Relaxed structures from a DFT study of interstitial C at the 30° Shockley partial in C (Fd-3m)

They can include metastable forms and reference structures, such as a clean host or a free molecule. Learned potentials proposed many of the starting structures, and made any amorphous part.

The defect in the perfect supercell (C577, charge -2), relaxed in r2SCAN:
577
Lattice="13.0796 -12.3316 0 13.0796 12.3316 0 0 0 10.0687" pbc="T T T"
C 13.096 -12.307 0.011
C 13.091 -10.776 0.006
C 14.538 -10.268 0.001
C 10.174 -8.733 0.005
C 11.627 -8.219 0.002
C 7.266 -6.68 0.004
C 11.627 -6.679 -0.001
C 8.719 -6.167 0.002
C 8.72 -4.626 0
C 5.814 -4.113 0.003
C 5.814 -2.573 0.001
C 18.904 -2.577 -0.001
C 23.332 -2.488 0.049
C 2.908 -2.057 0.007
C 20.36 -2.081 0.025
C 2.907 -0.517 0.004
C 20.354 -0.526 0.011
C 24.736 -0.478 0.018
C 17.442 -0.002 0.002
C 21.805 -0.001 0.017
C 17.439 1.54 0.003
C 21.801 1.541 0.01
C 18.893 2.055 0.006
C 23.255 2.059 0.009
C 14.529 3.598 0.001
C 18.892 3.596 0.005
C 15.983 4.111 0.004
C 20.345 4.111 0.005
C 11.613 5.66 0
C 15.984 5.653 0.006
C 13.073 6.172 0.007
C 17.438 6.165 0.005
C 13.087 7.715 0.022
C 17.441 7.706 0.006
C 14.537 8.223 0.012
C 14.538 9.766 0.013
C 11.672 10.34 0.029
C 10.318 8.362 0.145
C 8.988 8.083 0.453
C 18.179 -6.676 1.239
C 15.263 -6.165 1.249
C 15.265 -4.624 1.25
C 19.689 -4.608 1.236
C 16.723 -4.112 1.247
C 6.535 1.53 1.249
C 10.897 1.537 1.248
C 7.989 2.046 1.246
C 7.981 3.582 1.236
C 5.087 4.104 1.244
C 9.435 4.115 1.231
C 9.414 5.686 1.198
C 6.568 6.161 1.225
C 10.889 6.198 1.243
C 12.359 -10.265 1.265
C 12.356 -8.729 1.261
C 16.714 -8.735 1.251
C 9.446 -8.219 1.263
C 13.809 -8.217 1.256
C 9.446 -6.679 1.26
C 13.809 -6.678 1.254
C 6.539 -6.167 1.262
C 10.9 -6.166 1.258
C 6.54 -4.626 1.261
C 10.9 -4.626 1.256
C 7.993 -4.113 1.258
C 12.353 -4.112 1.253
C 3.636 -2.571 1.265
C 7.994 -2.573 1.256
C 12.354 -2.571 1.253
C 16.719 -2.57 1.254
C 21.07 -2.489 1.347
C 5.088 -2.059 1.261
C 9.447 -2.059 1.254
C 13.807 -2.056 1.253
C 18.174 -2.056 1.258
C 22.552 -1.999 1.306
C 0.739 -0.501 1.27
C 5.086 -0.52 1.257
C 9.446 -0.519 1.251
C 13.807 -0.515 1.254
C 18.169 -0.514 1.262
C 22.54 -0.485 1.289
C 2.186 0.005 1.264
C 6.538 -0.008 1.254
C 10.899 -0.004 1.251
C 15.26 0 1.256
C 19.622 0.003 1.27
C 23.994 0.024 1.278
C 2.184 1.545 1.26
C 15.258 1.542 1.258
C 19.619 1.543 1.265
C 23.987 1.555 1.271
C 3.634 2.053 1.254
C 12.35 2.056 1.252
C 16.712 2.056 1.261
C 21.073 2.058 1.268
C 12.346 3.6 1.252
C 16.711 3.597 1.262
C 21.072 3.598 1.265
C 13.802 4.113 1.259
C 18.165 4.111 1.263
C 13.803 5.656 1.263
C 18.165 5.652 1.263
C 15.259 6.167 1.265
C 15.266 7.709 1.271
C 10.989 7.753 1.323
C 12.413 8.237 1.313
C 16.716 8.22 1.266
C 12.384 9.787 1.288
C 13.823 10.29 1.278
C 21.127 -3.972 1.446
C 13.085 -10.782 2.524
C 14.536 -10.272 2.519
C 10.174 -8.729 2.523
C 14.536 -8.732 2.514
C 11.627 -8.217 2.519
C 15.988 -8.22 2.509
C 7.266 -6.68 2.521
C 11.627 -6.678 2.516
C 15.991 -6.678 2.505
C 8.719 -6.166 2.519
C 13.08 -6.165 2.512
C 17.448 -6.165 2.499
C 8.72 -4.626 2.517
C 13.081 -4.625 2.51
C 17.452 -4.621 2.504
C 5.815 -4.113 2.521
C 10.173 -4.112 2.514
C 14.534 -4.111 2.508
C 18.912 -4.104 2.504
C 5.815 -2.572 2.519
C 10.173 -2.572 2.512
C 14.534 -2.569 2.511
C 18.899 -2.555 2.524
C 2.914 -2.054 2.527
C 7.267 -2.059 2.515
C 11.627 -2.058 2.511
C 15.988 -2.055 2.512
C 2.912 -0.512 2.522
C 7.267 -0.519 2.512
C 11.626 -0.517 2.509
C 15.987 -0.513 2.515
C 24.718 -0.498 2.536
C 0.009 0.011 2.53
C 4.362 -0.002 2.517
C 8.72 -0.005 2.509
C 13.079 -0.001 2.511
C 17.44 0.002 2.519
C 21.802 0.023 2.541
C 4.361 1.539 2.513
C 8.718 1.535 2.504
C 13.077 1.542 2.511
C 17.438 1.543 2.521
C 21.801 1.554 2.533
C 5.813 2.051 2.507
C 10.17 2.055 2.502
C 14.531 2.056 2.515
C 18.891 2.059 2.525
C 23.255 2.066 2.528
C 5.813 3.594 2.502
C 10.165 3.6 2.494
C 14.529 3.598 2.517
C 18.891 3.599 2.523
C 7.266 4.109 2.496
C 11.619 4.118 2.507
C 15.984 4.111 2.521
C 20.345 4.112 2.523
C 7.27 5.657 2.492
C 11.616 5.664 2.509
C 15.985 5.653 2.523
C 8.711 6.195 2.488
C 13.081 6.172 2.523
C 17.439 6.165 2.523
C 13.116 7.718 2.547
C 17.443 7.706 2.524
C 14.555 8.224 2.541
C 14.547 9.768 2.534
C 11.644 10.295 2.544
C 23.272 -2.541 2.556
C 20.341 -1.993 2.563
C 20.339 -0.479 2.55
C 8.727 7.751 2.61
C 10.207 8.248 2.576
C 9.442 5.659 3.747
C 12.355 -10.271 3.782
C 12.354 -8.732 3.778
C 16.713 -8.735 3.767
C 9.446 -8.217 3.781
C 13.806 -8.219 3.773
C 9.446 -6.679 3.778
C 13.806 -6.679 3.769
C 18.167 -6.679 3.758
C 6.539 -6.167 3.78
C 10.899 -6.165 3.775
C 15.259 -6.166 3.764
C 6.541 -4.626 3.779
C 10.899 -4.625 3.772
C 15.259 -4.624 3.764
C 19.623 -4.619 3.769
C 7.994 -4.113 3.776
C 12.352 -4.112 3.769
C 16.713 -4.11 3.762
C 21.081 -4.098 3.823
C 3.639 -2.569 3.784
C 7.994 -2.573 3.773
C 12.353 -2.572 3.769
C 16.712 -2.567 3.771
C 21.073 -2.547 3.807
C 5.09 -2.058 3.779
C 9.447 -2.059 3.77
C 13.806 -2.056 3.769
C 18.165 -2.05 3.777
C 22.533 -2.038 3.805
C 0.733 -0.509 3.787
C 5.089 -0.517 3.775
C 9.447 -0.519 3.767
C 13.806 -0.514 3.77
C 18.164 -0.506 3.782
C 22.529 -0.5 3.798
C 2.184 0.002 3.781
C 6.541 -0.004 3.77
C 10.9 -0.004 3.766
C 15.259 0.001 3.773
C 19.615 0.024 3.795
C 23.984 0.01 3.793
C 2.183 1.543 3.776
C 6.54 1.537 3.765
C 10.898 1.538 3.763
C 15.258 1.543 3.775
C 23.982 1.549 3.787
C 19.615 1.555 3.791
C 3.634 2.054 3.771
C 7.993 2.051 3.761
C 12.35 2.056 3.768
C 16.711 2.057 3.779
C 21.071 2.065 3.789
C 7.991 3.594 3.755
C 12.348 3.6 3.769
C 16.71 3.598 3.78
C 21.072 3.601 3.784
C 5.086 4.109 3.761
C 9.443 4.112 3.753
C 13.803 4.112 3.776
C 18.164 4.112 3.782
C 13.804 5.654 3.781
C 18.165 5.652 3.782
C 6.541 6.167 3.754
C 10.898 6.174 3.774
C 15.261 6.167 3.784
C 10.915 7.722 3.808
C 15.272 7.709 3.792
C 12.37 8.229 3.803
C 16.72 8.22 3.787
C 12.365 9.772 3.799
C 13.816 10.282 3.793
C 13.081 -10.788 5.04
C 14.533 -10.276 5.035
C 10.173 -8.732 5.04
C 14.532 -8.735 5.03
C 11.625 -8.219 5.036
C 15.984 -8.223 5.025
C 7.266 -6.679 5.04
C 11.625 -6.679 5.033
C 15.982 -6.681 5.021
C 8.719 -6.166 5.037
C 13.077 -6.166 5.028
C 17.433 -6.169 5.016
C 8.72 -4.626 5.034
C 13.076 -4.625 5.026
C 17.429 -4.625 5.017
C 5.816 -4.113 5.039
C 10.173 -4.113 5.031
C 14.526 -4.112 5.023
C 18.882 -4.114 5.017
C 5.816 -2.572 5.036
C 10.174 -2.573 5.029
C 14.53 -2.569 5.027
C 18.89 -2.567 5.034
C 2.91 -2.056 5.043
C 7.268 -2.06 5.032
C 11.627 -2.059 5.027
C 15.983 -2.054 5.029
C 2.909 -0.514 5.039
C 7.267 -0.52 5.028
C 11.627 -0.52 5.025
C 15.984 -0.512 5.033
C 0.003 0.003 5.045
C 4.361 -0.003 5.033
C 8.721 -0.007 5.024
C 13.079 -0.002 5.028
C 17.437 0.004 5.038
C 4.36 1.538 5.029
C 8.719 1.533 5.019
C 13.078 1.541 5.028
C 17.437 1.545 5.04
C 21.799 1.547 5.048
C 5.812 2.05 5.023
C 10.173 2.047 5.018
C 14.531 2.056 5.033
C 18.89 2.063 5.045
C 23.253 2.06 5.045
C 5.811 3.591 5.018
C 10.17 3.589 5.013
C 14.529 3.598 5.035
C 18.89 3.601 5.043
C 7.264 4.103 5.013
C 11.622 4.11 5.028
C 15.984 4.111 5.039
C 20.345 4.113 5.042
C 7.261 5.647 5.009
C 11.621 5.654 5.034
C 15.984 5.652 5.042
C 8.716 6.161 5.009
C 13.077 6.168 5.041
C 17.439 6.165 5.041
C 8.713 7.712 5.034
C 17.443 7.706 5.043
C 14.538 9.764 5.048
C 23.255 -2.563 5.059
C 20.345 -2.044 5.051
C 20.343 -0.503 5.051
C 24.709 -0.509 5.05
C 21.799 0.008 5.053
C 13.084 7.711 5.055
C 10.175 8.226 5.06
C 14.538 8.222 5.051
C 11.631 10.281 5.055
C 21.064 -4.123 6.245
C 12.352 -10.275 6.298
C 12.352 -8.734 6.294
C 16.708 -8.74 6.282
C 9.446 -8.22 6.298
C 13.803 -8.222 6.289
C 9.446 -6.68 6.295
C 13.802 -6.681 6.286
C 18.155 -6.688 6.27
C 6.539 -6.166 6.298
C 10.899 -6.166 6.292
C 15.251 -6.168 6.28
C 6.541 -4.626 6.297
C 10.899 -4.626 6.29
C 15.246 -4.625 6.277
C 19.599 -4.633 6.261
C 7.994 -4.113 6.293
C 12.352 -4.112 6.287
C 16.689 -4.114 6.273
C 3.636 -2.571 6.299
C 7.994 -2.574 6.29
C 12.353 -2.572 6.287
C 16.705 -2.57 6.285
C 21.069 -2.574 6.299
C 5.088 -2.059 6.295
C 9.447 -2.061 6.287
C 13.805 -2.057 6.287
C 18.161 -2.056 6.291
C 22.525 -2.056 6.314
C 0.728 -0.513 6.302
C 5.087 -0.519 6.291
C 9.447 -0.523 6.283
C 13.805 -0.515 6.288
C 18.164 -0.513 6.296
C 22.525 -0.514 6.311
C 2.18 -0.001 6.297
C 6.539 -0.008 6.286
C 10.902 -0.01 6.28
C 15.258 0 6.291
C 19.619 0.001 6.306
C 23.98 0.002 6.308
C 2.179 1.54 6.292
C 6.538 1.531 6.281
C 10.901 1.526 6.277
C 15.257 1.542 6.293
C 19.618 1.543 6.304
C 23.979 1.543 6.303
C 7.991 2.042 6.276
C 3.631 2.05 6.287
C 12.352 2.052 6.286
C 16.711 2.056 6.297
C 21.072 2.057 6.305
C 7.989 3.58 6.27
C 12.349 3.596 6.288
C 16.71 3.598 6.298
C 21.072 3.598 6.301
C 5.08 4.102 6.276
C 9.445 4.09 6.266
C 13.802 4.111 6.294
C 18.164 4.112 6.3
C 9.437 5.631 6.26
C 13.8 5.654 6.301
C 18.165 5.652 6.3
C 6.527 6.153 6.263
C 10.89 6.163 6.295
C 15.256 6.166 6.301
C 10.891 7.708 6.321
C 15.26 7.708 6.306
C 12.349 8.222 6.316
C 16.714 8.22 6.302
C 12.353 9.765 6.313
C 13.808 10.277 6.307
C 14.53 -8.737 7.547
C 15.979 -8.227 7.541
C 15.976 -6.685 7.536
C 13.078 -6.166 7.547
C 17.419 -6.177 7.527
C 13.078 -4.625 7.546
C 17.405 -4.629 7.517
C 10.173 -4.113 7.549
C 14.53 -4.112 7.543
C 18.832 -4.126 7.505
C 10.174 -2.573 7.547
C 14.532 -2.57 7.546
C 18.882 -2.579 7.544
C 7.267 -2.061 7.549
C 11.627 -2.059 7.546
C 15.985 -2.057 7.547
C 7.266 -0.523 7.545
C 11.627 -0.52 7.543
C 4.358 -0.006 7.549
C 8.72 -0.012 7.54
C 13.079 -0.002 7.546
C 4.356 1.533 7.545
C 8.719 1.523 7.534
C 13.078 1.539 7.547
C 5.807 2.041 7.539
C 10.177 2.031 7.527
C 5.804 3.579 7.533
C 10.174 3.556 7.521
C 7.256 4.086 7.524
C 11.62 4.104 7.546
C 7.247 5.623 7.512
C 8.705 6.124 7.493
C 8.681 7.685 7.458
C 13.08 -10.789 7.556
C 14.531 -10.277 7.551
C 10.172 -8.735 7.557
C 11.626 -8.22 7.553
C 7.266 -6.68 7.556
C 11.626 -6.68 7.55
C 8.719 -6.167 7.554
C 8.72 -4.626 7.552
C 5.814 -4.113 7.555
C 5.814 -2.574 7.553
C 23.248 -2.574 7.576
C 2.908 -2.057 7.558
C 20.346 -2.075 7.564
C 2.907 -0.516 7.554
C 15.986 -0.515 7.55
C 20.346 -0.526 7.564
C 24.707 -0.512 7.566
C 0.001 0.002 7.561
C 17.44 -0.001 7.555
C 21.8 -0.007 7.569
C 17.438 1.541 7.556
C 21.799 1.538 7.564
C 14.531 2.055 7.551
C 18.892 2.055 7.56
C 23.252 2.056 7.561
C 14.529 3.598 7.553
C 18.891 3.597 7.559
C 15.983 4.111 7.556
C 20.345 4.111 7.558
C 11.61 5.656 7.56
C 15.983 5.652 7.558
C 13.068 6.168 7.562
C 17.437 6.166 7.558
C 13.072 7.712 7.574
C 17.44 7.706 7.558
C 10.142 8.219 7.581
C 14.53 8.222 7.566
C 14.535 9.764 7.563
C 11.626 10.277 7.572
C 20.96 -4.208 8.623
C 19.544 -4.649 8.721
C 9.433 5.55 8.745
C 12.355 -10.272 8.815
C 12.353 -8.733 8.811
C 16.705 -8.745 8.798
C 9.446 -8.221 8.815
C 13.806 -8.22 8.807
C 9.446 -6.68 8.812
C 13.806 -6.679 8.805
C 18.145 -6.702 8.78
C 6.539 -6.167 8.814
C 10.899 -6.166 8.809
C 15.258 -6.167 8.801
C 6.54 -4.627 8.813
C 10.9 -4.626 8.808
C 15.259 -4.626 8.803
C 7.993 -4.113 8.81
C 12.353 -4.112 8.806
C 16.712 -4.114 8.798
C 3.634 -2.572 8.816
C 7.994 -2.574 8.808
C 12.354 -2.571 8.805
C 16.714 -2.572 8.805
C 21.08 -2.639 8.831
C 5.086 -2.061 8.811
C 9.447 -2.06 8.805
C 13.807 -2.057 8.805
C 18.17 -2.062 8.809
C 22.539 -2.08 8.843
C 0.732 -0.507 8.819
C 5.084 -0.522 8.808
C 9.446 -0.521 8.802
C 13.806 -0.515 8.806
C 18.169 -0.519 8.813
C 22.527 -0.526 8.829
C 2.181 0 8.813
C 6.536 -0.012 8.803
C 10.9 -0.007 8.802
C 15.259 -0.001 8.809
C 19.623 -0.008 8.821
C 23.985 0.004 8.825
C 2.18 1.54 8.809
C 6.532 1.522 8.798
C 10.899 1.531 8.798
C 15.258 1.541 8.81
C 19.62 1.537 8.819
C 23.98 1.544 8.819
C 3.628 2.047 8.804
C 7.986 2.032 8.79
C 12.35 2.053 8.804
C 16.712 2.055 8.813
C 21.073 2.054 8.82
C 7.98 3.557 8.781
C 12.347 3.596 8.806
C 16.71 3.597 8.814
C 21.072 3.596 8.817
C 9.45 4.046 8.756
C 5.07 4.089 8.791
C 13.801 4.112 8.811
C 18.164 4.111 8.816
C 13.799 5.655 8.817
C 18.165 5.651 8.816
C 6.496 6.122 8.762
C 10.864 6.164 8.826
C 15.256 6.167 8.817
C 15.26 7.708 8.821
C 12.343 8.229 8.838
C 16.713 8.22 8.817
C 12.36 9.777 8.832
C 13.811 10.281 8.822
C 10.856 7.725 8.871
C 8.451 7.328 9.617
C 8.635 5.981 9.923
C 18.922 -4.115 10.042
C 10.167 3.584 10.046
C 7.222 4.045 10.04
C 7.217 5.548 10.019
C 14.537 -8.731 10.066
C 15.987 -8.221 10.061
C 15.989 -6.68 10.059
C 13.08 -6.166 10.065
C 17.444 -6.17 10.051
C 13.081 -4.625 10.064
C 17.455 -4.627 10.057
C 10.173 -4.113 10.066
C 14.535 -4.112 10.062
C 10.174 -2.572 10.064
C 14.535 -2.57 10.064
C 7.266 -2.06 10.066
C 11.627 -2.058 10.063
C 15.989 -2.057 10.065
C 7.265 -0.521 10.063
C 11.627 -0.518 10.062
C 15.988 -0.515 10.067
C 4.355 -0.009 10.067
C 8.719 -0.007 10.06
C 13.079 -0.001 10.064
C 4.352 1.526 10.063
C 8.716 1.531 10.055
C 13.077 1.541 10.064
C 5.796 2.03 10.058
C 10.171 2.047 10.056
C 14.531 2.056 10.068
C 5.791 3.555 10.051
C 11.617 4.113 10.062
